Calculated properties

According to r2SCAN meta-GGA, Pb2Be4S3Se3 (space group P3m1) (on the lattice of Hg2Be4S3Se3) has a wavenumber of the lowest-lying optical phonon at the Brillouin zone centre (negative if imaginary) of -64.41 cm^-1. According to r2SCAN meta-GGA, tetragonal Ta$_3$W$_2$Zr (space group P4/mmm, #123) has a wavenumber of the lowest-lying optical phonon at the Brillouin zone centre (negative if imaginary) of 58.81 cm^-1. According to DFT (PBEsol), monoclinic AsAu$_2$O$_8$P (space group C2, #5) (+3.6% uniaxial strain along [010], other dimensions held) has a wavenumber of the lowest-lying optical phonon at the Brillouin zone centre (negative if imaginary) of 86.59 cm^-1, a mean clamped-ion dielectric constant of 4.092 and an isotropically averaged refractive index n(λ → ∞) of 2.023. According to HSE06 hybrid DFT, Ge2Si3C3 (space group P3m1) (+1.5% shear strain between [11-20] and [1-100]) has a wavenumber of the lowest-lying optical phonon at the Brillouin zone centre (negative if imaginary) of 61.89 cm^-1. According to PET-MAD-S 1.6 (machine-learned potential), rhombohedral CuSr$_2$Zn (space group R3m, #160) (+3.6% uniaxial strain along [11-20], other dimensions held) has a wavenumber of the lowest-lying optical phonon at the Brillouin zone centre (negative if imaginary) of 73.16 cm^-1. According to rVV10, triclinic NiSe$_4$Te (space group P$\bar{1}$, #2) has a wavenumber of the lowest-lying optical phonon at the Brillouin zone centre (negative if imaginary) of 62.36 cm^-1. According to vdW-DF3-opt1, cubic AlBaHfIr (space group F$\bar{4}$3m, #216) has a wavenumber of the lowest-lying optical phonon at the Brillouin zone centre (negative if imaginary) of 87.99 cm^-1. According to DFT (PBEsol), wurtzite-derived Mg$_2$N$_3$P (-0.5% uniaxial strain along [001]) has a wavenumber of the lowest-lying optical phonon at the Brillouin zone centre (negative if imaginary) of 231.8 cm^-1, a mean clamped-ion dielectric constant of 4.296 and an isotropically averaged refractive index n(λ → ∞) of 2.073. According to DFT (PBEsol), orthorhombic AgK$_3$O$_2$Rb$_2$Te (space group Pmm2, #25) (+3% biaxial strain in the (100) plane, other dimensions held) has a wavenumber of the lowest-lying optical phonon at the Brillouin zone centre (negative if imaginary) of 46.14 cm^-1, a mean clamped-ion dielectric constant of 3.443 and an isotropically averaged refractive index n(λ → ∞) of 1.856. At the r2SCAN meta-GGA level, KCN (space group Pnma) shows a wavenumber of the lowest-lying optical phonon at the Brillouin zone centre (negative if imaginary) of 16.51 cm^-1. At the DFT (PBEsol) level, trigonal Mg$_2$Pd$_3$Sb (space group P$\bar{3}$m1, #164) (+1.2% biaxial strain in the (0001) plane) shows a wavenumber of the lowest-lying optical phonon at the Brillouin zone centre (negative if imaginary) of 65.67 cm^-1. According to DFT (PBEsol), hexagonal InIrNb (space group P$\bar{6}$2m, #189) has a wavenumber of the lowest-lying optical phonon at the Brillouin zone centre (negative if imaginary) of 75.47 cm^-1, a phonon-induced electrical resistivity parallel to the basal plane at 300 K of 63.61 micro-ohm cm, a phonon resistivity ρ$_{ph}$ parallel to c at T = 300 K of 37.53 micro-ohm cm, an e-ph coupling constant of 0.445 and an electron mean free path at 300 K of 5.610 nm. According to r2SCAN meta-GGA, monoclinic Mg$_3$SeTe$_3$Zn (space group Cm, #8) has a wavenumber of the lowest-lying optical phonon at the Brillouin zone centre (negative if imaginary) of 42.85 cm^-1, a mean clamped-ion dielectric constant of 5.413 and an isotropically averaged refractive index n(λ → ∞) of 2.326. According to r2SCAN meta-GGA, tetragonal Au$_4$Nb (space group I4/m, #87) (-0.8% uniaxial strain along [001]) has a wavenumber of the lowest-lying optical phonon at the Brillouin zone centre (negative if imaginary) of 76.26 cm^-1. At the DFT (PBEsol) level, LuYLi₆Sb₄ (space group C2/m, No. 12) shows a wavenumber of the lowest-lying optical phonon at the Brillouin zone centre (negative if imaginary) of 57.35 cm^-1. At the PET-OMat-S (machine-learned potential) level, MgBeHg2Te4 (space group I-42m) shows a wavenumber of the lowest-lying optical phonon at the Brillouin zone centre (negative if imaginary) of 30.35 cm^-1. According to DFT (PBEsol), SrCaY2Au4Zn4 (space group C2/m) has a wavenumber of the lowest-lying optical phonon at the Brillouin zone centre (negative if imaginary) of 40.51 cm^-1. At the r2SCAN meta-GGA level, ScZn2Al3 (space group P6/mmm) shows a wavenumber of the lowest-lying optical phonon at the Brillouin zone centre (negative if imaginary) of 60.29 cm^-1. At the MACE-MPA-0 (machine-learned potential) level, tetragonal BiGa$_2$Sb (space group I$\bar{4}$2d, #122) (on the lattice of Al2SbBi) shows a wavenumber of the lowest-lying optical phonon at the Brillouin zone centre (negative if imaginary) of 49.73 cm^-1. According to SOGGA, orthorhombic CuP$_3$Si$_2$ (space group Imm2, #44) has a wavenumber of the lowest-lying optical phonon at the Brillouin zone centre (negative if imaginary) of 78.02 cm^-1. According to PET-OMat-S (machine-learned potential), monoclinic NbPt (space group P2/m, #10) has a wavenumber of the lowest-lying optical phonon at the Brillouin zone centre (negative if imaginary) of 86.53 cm^-1. According to PET-OMat-S (machine-learned potential), WRu (space group Pmma) has a wavenumber of the lowest-lying optical phonon at the Brillouin zone centre (negative if imaginary) of 48.07 cm^-1. At the HSE06 hybrid DFT level, rhombohedral CaCl$_2$Sr (space group R$\bar{3}$m, #166) shows a wavenumber of the lowest-lying optical phonon at the Brillouin zone centre (negative if imaginary) of 62.66 cm^-1. According to DFT (PBEsol), tetragonal Hg$_2$STe (space group P$\bar{4}$m2, #115) (+2% biaxial strain in the (001) plane) has a wavenumber of the lowest-lying optical phonon at the Brillouin zone centre (negative if imaginary) of 20.08 cm^-1. According to rVV10, orthorhombic Mo$_2$Te$_8$TiW (space group Pmm2, #25) (at 1 GPa) has a wavenumber of the lowest-lying optical phonon at the Brillouin zone centre (negative if imaginary) of 25.20 cm^-1. At the DFT (PBEsol) level, Sr2Ag3In (space group Cm) shows a wavenumber of the lowest-lying optical phonon at the Brillouin zone centre (negative if imaginary) of 62.08 cm^-1, an e-ph coupling constant of 0.366 and an electron mean free path at 300 K of 6.043 nm. At the PET-OMat-S (machine-learned potential) level, tetragonal RuSn$_3$Sr (space group I4mm, #107) shows a wavenumber of the lowest-lying optical phonon at the Brillouin zone centre (negative if imaginary) of 58.42 cm^-1. At the DFT (PBEsol) level, Pb2Sn3HgS6 (space group Cm) shows a wavenumber of the lowest-lying optical phonon at the Brillouin zone centre (negative if imaginary) of 29.64 cm^-1. At the DFT (PBEsol) level, Y2ScGaN4 (space group Pmmm) (on the lattice of Y2ScInN4) shows a wavenumber of the lowest-lying optical phonon at the Brillouin zone centre (negative if imaginary) of -227.2 cm^-1. At the r2SCAN meta-GGA level, Sc4Se3STe2 (space group C2) (+2% biaxial strain in the (010) plane) shows a wavenumber of the lowest-lying optical phonon at the Brillouin zone centre (negative if imaginary) of 34.09 cm^-1. According to DFT (PBEsol), trigonal CdTe$_5$Zn$_4$ (space group P3m1, #156) (-1% biaxial strain in the (0001) plane) has a wavenumber of the lowest-lying optical phonon at the Brillouin zone centre (negative if imaginary) of 15.09 cm^-1. According to HSE06 hybrid DFT, rhombohedral As$_2$Ga$_3$InP$_2$ (space group R3m, #160) has a wavenumber of the lowest-lying optical phonon at the Brillouin zone centre (negative if imaginary) of 46.39 cm^-1.